Computed values

adlayer of iodine atoms on the Ni/Si-terminated NiSi(010) slab (bulk lattice parameters b < a < c), periodic surface cell of 1.16 square nanometres; harmonic free energies on RPBE//rev-vdW-DF2 (remark: not checked against measurements; rough, and ignores reactions); θeq(200 °C, 10 Pa I2): 6.1 per nm²; θeq(300 °C, 10 Pa I2): 5.2 per nm²; θeq(400 °C, 10 Pa I2): 4.3 per nm²
an adlayer of NH3 on Co/Si-terminated CoSi(100), 1.17 nm² cell; harmonic free energies on optB88-vdW//rev-vdW-DF2 (remark: not checked against measurements; rough, and ignores reactions); θeq(200 °C, 10 Pa NH3): 0.9 per nm²; θeq(300 °C, 10 Pa NH3): 0.0 per nm²; θeq(400 °C, 10 Pa NH3): 0.0 per nm²
atomic N overlayer on the mixed Sc/Si termination of ScSi(010) (axis convention c < a < b), periodic surface cell of 1.16 square nanometres; harmonic free energies on r2SCAN+rVV10//rev-vdW-DF2 (remark: not checked against measurements; rough, and ignores reactions; a lower bound, as no denser layer was counted); θeq(200 °C, 10 Pa N2): 15.5 per nm²; θeq(300 °C, 10 Pa N2): 15.5 per nm²; θeq(400 °C, 10 Pa N2): 15.5 per nm²
NH3 adlayer on the Rh(111) surface, periodic surface cell of 1.01 square nanometres; harmonic free energies on rev-vdW-DF2 (remark: rough, and ignores reactions); θeq(200 °C, 10 Pa NH3): 0.0 per nm²; θeq(300 °C, 10 Pa NH3): 0.0 per nm²; θeq(400 °C, 10 Pa NH3): 0.0 per nm²
atomic F adlayer on Hf/N-terminated HfN(100), periodic surface cell of 1.03 square nanometres; harmonic free energies on r2SCAN+rVV10//rev-vdW-DF2 (remark: not checked against measurements; rough, and ignores reactions; a lower bound, as no denser layer was counted); θeq(200 °C, 10 Pa F2): 19.5 per nm²; θeq(300 °C, 10 Pa F2): 19.5 per nm²; θeq(400 °C, 10 Pa F2): 19.5 per nm²
F overlayer of adatoms on Si-terminated Mo5Si3(110), periodic surface cell of 1.01 square nanometres; harmonic free energies on RPBE//rev-vdW-DF2 (remark: not checked against measurements; rough, and ignores reactions; a lower bound, as no denser layer was counted); θeq(200 °C, 10 Pa F2): 17.9 per nm²; θeq(300 °C, 10 Pa F2): 17.9 per nm²; θeq(400 °C, 10 Pa F2): 16.9 per nm²
CO adsorbed on Co/Si-terminated CoSi2(110), periodic surface cell of 1.21 square nanometres; harmonic free energies on r2SCAN+rVV10//rev-vdW-DF2 (remark: not checked against measurements; rough, and ignores reactions); θeq(200 °C, 10 Pa CO): 4.9 per nm²; θeq(300 °C, 10 Pa CO): 4.9 per nm²; θeq(400 °C, 10 Pa CO): 4.9 per nm²
atomic bromine overlayer on the Mo/Si-terminated tetragonal MoSi2(110) surface, periodic surface cell of 1.25 square nanometres; harmonic free energies on optB88-vdW//rev-vdW-DF2 (remark: not checked against measurements; rough, and ignores reactions; a lower bound, as no denser layer was counted); θeq(200 °C, 10 Pa Br2): 8.8 per nm²; θeq(300 °C, 10 Pa Br2): 7.2 per nm²; θeq(400 °C, 10 Pa Br2): 7.2 per nm²
adlayer of atomic N on Al-terminated D023-ZrAl3(110), periodic surface cell of 1.47 square nanometres; harmonic free energies on rev-vdW-DF2 (remark: not checked against measurements; rough, and ignores reactions; a lower bound, as no denser layer was counted); θeq(200 °C, 10 Pa N2): 10.2 per nm²; θeq(300 °C, 10 Pa N2): 10.2 per nm²; θeq(400 °C, 10 Pa N2): 10.2 per nm²
N adlayer on the Pt(111) surface, periodic surface cell of 1.29 square nanometres; harmonic free energies on RPBE//rev-vdW-DF2 (remark: rough, and ignores reactions); θeq(200 °C, 10 Pa N2): 0.0 per nm²; θeq(300 °C, 10 Pa N2): 0.0 per nm²; θeq(400 °C, 10 Pa N2): 0.0 per nm²
N overlayer of adatoms on Al-terminated NiAl(100), periodic surface cell of 1.0 square nanometres; harmonic free energies on optB88-vdW//rev-vdW-DF2 (remark: not checked against measurements; rough, and ignores reactions; a lower bound, as no denser layer was counted); θeq(200 °C, 10 Pa N2): 12.1 per nm²; θeq(300 °C, 10 Pa N2): 12.1 per nm²; θeq(400 °C, 10 Pa N2): 12.1 per nm²
Zn adlayer on the Ru(0001) surface, periodic surface cell of 1.02 square nanometres; harmonic free energies on optB88-vdW//rev-vdW-DF2 (remark: not checked against measurements; rough, and ignores reactions; a lower bound, as no denser layer was counted); equilibrium coverage (200 °C, under 10 Pa of Zn): 15.7 per nm²; equilibrium coverage (300 °C, under 10 Pa of Zn): 15.7 per nm²; equilibrium coverage (400 °C, under 10 Pa of Zn): 15.7 per nm²
adlayer of NH3 on Si-terminated IrSi(011) (axes b < a < c), periodic surface cell of 1.57 square nanometres; harmonic free energies on optB88-vdW//rev-vdW-DF2 (remark: not checked against measurements; rough, and ignores reactions); θeq(200 °C, 10 Pa NH3): 0.6 per nm²; θeq(300 °C, 10 Pa NH3): 0.0 per nm²; θeq(400 °C, 10 Pa NH3): 0.0 per nm²
adsorbed layer of NH3 on Si-terminated NiSi2(111), periodic surface cell of 1.15 square nanometres; harmonic free energies on r2SCAN+rVV10//rev-vdW-DF2 (remark: not checked against measurements; rough, and ignores reactions); θeq(200 °C, 10 Pa NH3): 0.0 per nm²; θeq(300 °C, 10 Pa NH3): 0.0 per nm²; θeq(400 °C, 10 Pa NH3): 0.0 per nm²
NH3 adsorbed on Al/Co-terminated CoAl(110), periodic surface cell of 0.91 square nanometres; harmonic free energies on rev-vdW-DF2 (remark: not checked against measurements; rough, and ignores reactions); θeq(200 °C, 10 Pa NH3): 0.0 per nm²; θeq(300 °C, 10 Pa NH3): 0.0 per nm²; θeq(400 °C, 10 Pa NH3): 0.0 per nm²
atomic nitrogen overlayer on the silicon-terminated (210) face of HfSi (unit cell with b < c < a), periodic surface cell of 1.07 square nanometres; harmonic free energies on rev-vdW-DF2 (remark: not checked against measurements; rough, and ignores reactions; a lower bound, as no denser layer was counted); θeq(200 °C, 10 Pa N2): 15.9 per nm²; θeq(300 °C, 10 Pa N2): 15.9 per nm²; θeq(400 °C, 10 Pa N2): 15.9 per nm²